Simulation summary

compound & system & method & remark & energy of mixing from HfSeTe and ZrSeTe as such sheets [meV/atom] \\
\hline
HfZr$_3$Se$_4$Te$_4$ & 2D sheet & GGA-PBEsol & doubtful: it includes the strain energy of another functional's geometry & -0.371 \\